Simulation summary

Task: estimate the PBEsol result for monoclinic ordered Sr0.25Ca0.75Ge [Cm] (-2% [100] uniaxial strain).
Answer: density of states within about 0.2 eV of the Fermi energy 0.431 states/eV per atom, total energy per atom referenced to zero strain 2.586 meV atom⁻¹ and uniaxial tensile stress (negative in compression) -1.683 GPa